Crystal	Symmetry	Case	Method	Net magnetic moment [μB/atom]
intermetallic LaMnAu$_2$	#123	+1% biaxial strain in the (001) plane	PBEsol	1.0
alpha-VSO5	P4/n	spins ferromagnetic	PBEsol	0.1